the formation of [AlCl(OH)₃]⁻ and NH₃ from [Al(OH)₃(NH₂)]⁻ and HCl in aqueous solution (pure water as a continuum only, non-dissociated solutes at 1 mol/L) was studied in DLPNO-CCSD(T)/CBS//B3LYP-D4 plus ωB97M-V/SMD solvation (remark: checked against only a few measurements), where its free energy of reaction ΔG$_r$ (T = 25 °C) equals -126.1 kJ mol⁻¹.
Within ωB97M-V/SMD//B3LYP-D4 with 12 explicit outer waters, the ligand-exchange equilibrium [Zr(OH)$_4$(H$_2$O)$_2$] + C$_2$H$_2$O$_4$ ⇌ [Zr(C$_2$O$_4$)(OH)$_2$(H$_2$O)$_3$] + H$_2$O in water (ligand, in any protonation state: oxalate) (remark: not checked against measurements, and ωB97M-V/SMD's mean absolute error on binding constants is 1.8 log units) is found to have a log K at 25 °C of 15.7 and a standard Gibbs free energy of reaction at 25 °C of -89.8 kJ mol⁻¹.
aqueous-phase Si–Br bond breaking induced by the OH⁻ ion in SiH$_2$(SiH$_3$)–Br (model cluster for halogen-etched silicon) (3 further explicit waters, etchant at 1 mol/L, direct path with no adduct) was studied in DLPNO-CCSD(T)/CBS//B3LYP-D4 plus ωB97M-V/SMD solvation (remark: this method missed its lab check; no saddle was found, so a constrained structure stands in for it), where its activation free energy with respect to the isolated reactants at 25 °C (Si–Br scission with Si–O formation and H transfer) equals 33.9 kJ mol⁻¹.
Within rev-vdW-DF2, AlCpCl2 adsorbed on Al-terminated γ-TiAl(110) (remark: this method missed its lab check) is found to have an adsorption energy (negative values indicate binding) of -2.03 eV and an E$_f$ (vs. Al(s), CH$_4$(g), HCl(g), H$_2$(g)) of 1.62 eV.
gaseous SiI3 (name: triiodosilyl radical) was studied in ωB97M-V//ωB97X-D3(BJ), where its adiabatic ionization potential equals 7.22 eV.
(ethylcyclopentadienyl)(pyrrolyl)ruthenium adsorbed on hydroxylated m-ZrO$_2$($\bar{1}$11) with 4.5 bridging OH/nm² (1.33 nm² cell) was studied in transition-state theory on HSE06-D3(BJ)//r2SCAN+rVV10 (remark: not checked against measurements), where its Arrhenius E$_a$ for molecular desorption at 250 °C equals 1.74 eV, its log10 of the first-order rate constant for molecular desorption in s⁻¹ at 150 °C equals -2.1, its log10 of the first-order rate constant for molecular desorption in s⁻¹ at 250 °C equals 1.9, its log10 of the first-order rate constant for molecular desorption in s⁻¹ at 350 °C equals 4.6 and its log10 of the first-order rate constant for molecular desorption in s⁻¹ at 450 °C equals 6.5.
the Si(CH$_3$)$_3$(N(CH$_3$)$_2$) adsorbate on W(110) was studied in rev-vdW-DF2 (remark: this method missed its lab check on binding energies), where its harmonic Gibbs free energy of adsorption at 10 Pa and 200 °C equals 0.29 eV, its harmonic Gibbs free energy of adsorption at 10 Pa and 300 °C equals 0.59 eV and its harmonic Gibbs free energy of adsorption at 10 Pa and 400 °C equals 0.88 eV.
An O atom (bonded to 1 In and 3 Zn; 3.54 Å from the defect) at interstitial H (charge -1; as a hydroxyl; nearest metals Zn at 2.4 Å, Zn at 2.6 Å, Zn at 2.6 Å, Ga at 2.7 Å and In at 2.7 Å) in amorphous oxide with a metal composition of In:Ga:Zn = 1:1:4 was studied in r2SCAN (remark: not checked against measurements; a learned potential made the glass; the structure isn't a minimum in HSE06; it may ionize in a larger cell; metals trap two of the electrons, and in HSE06 such forms are almost never as stable as charge +1; without the cell's charged background, about 0.2 eV higher per unit of positive charge; with the core hole its sign may differ), where its O 1s binding energy shift in the initial-state approximation, relative to the O mean in the pristine film equals -0.51 eV and its initial-state contribution to the O 1s binding energy shift, referenced to the same atom with no defect present equals -0.56 eV.
Within PBEsol, ZrO$_2$:Ge (space group P42/nmc, 12.5 at.% Ge on a cation basis, dopants successively filling neighboring cation planes ⊥ the polar phase's a axis) (stress-free, Zr28Ge4O64 cell) (remark: not checked against measurements; the tetragonal cell is distorted, and is tetragonal only on average) is found to have a tr(ε$_∞$)/3 of 5.46.
A W substitutional in diamond cubic Si (net spin 2 μB at charge 0 and 1 μB at charge -1) was studied in HSE06, where its configuration-coordinate difference ΔQ between the q = 0 and q = -1 equilibrium geometries equals 0.61 amu^½ Å and its maximum displacement of any atom between the q = 0 and q = -1 geometries equals 0.04 Å.
Within r2SCAN+rVV10, the etch step *RuO3 + *F → RuO3F(g) (the Ru is an adatom, and takes F from the terrace) on Ru(0001) with 1.0 F per nm² on its terrace (1.01 nm² cell) (remark: not checked against measurements; a structure isn't fully relaxed; other bonds change too) is found to have a barrier for the reverse step, starting from the adsorbed products of 0.17 eV.
the Σ13 (320)[001] symmetric tilt grain boundary in CsCl-type RuAl was studied in PBEsol + Landauer transport (remark: the same calculation in r2SCAN missed its lab check on pure metals' clean boundaries; may depend on the cell's size; its magnetic state is unsure), where its spin-up areal resistance equals 2.05 fΩ m² and its specific resistance, ↓ spin channel only equals 2.05 fΩ m².